Simulation summary

[PET-OMat-S (machine-learned potential)] NiRh2 (space group No. 164): minimum optical phonon frequency ω_min at the Γ point (imaginary modes negative) = 107.8 1/cm
[rVV10] Ge2SSe (space group No. 160): minimum optical phonon frequency ω_min at the Γ point (imaginary modes negative) = 50.23 1/cm
[MACE-MPA-0 (machine-learned potential)] Fe2Gd2O3Se2 (space group No. 139): minimum optical phonon frequency ω_min at the Γ point (imaginary modes negative) = 39.39 1/cm
[MACE-MPA-0+D3(BJ) (machine-learned potential)] Ba2BiCdP (space group No. 36): minimum optical phonon frequency ω_min at the Γ point (imaginary modes negative) = 36.22 1/cm